| Formula | Symmetry | Functional | Result |
|---|---|---|---|
| LaNiCm2O6 | P-1, triclinic | r2SCAN meta-GGA | atomic volume 14 Å³/atom |
| stibnite (Sb2S3) | Pnma | r2SCAN meta-GGA | shear modulus of elasticity 13 GPa; modulus of elasticity in tension 32 GPa |
| Cs3NiGe5 | R32, rhombohedral | r2SCAN meta-GGA | formation energy -0.1 eV/atom |
| Ra(N3)2 | C2/m, monoclinic | r2SCAN meta-GGA | atomic volume 18 Å³/atom |